DFT results

We ran r²SCAN on HSE06 geometries on Va(Zr) in monoclinic zirconium(IV) oxide in P2_1/c, #14 (charge -1, spin 1/2, about C1 symmetry, nucleus: Zr with 7 O at 2.03 to 2.29 Å, 3.13 Å from the atom with the most spin) (remark: the state is in doubt; the isotropic part is numerically unsure by about 3 MHz; the isotropic part lacks core polarization; in a test radical the isotropic part was over 25% off the all-electron value) and found that its isotropic ⁹¹Zr hyperfine coupling a is 4.27 MHz.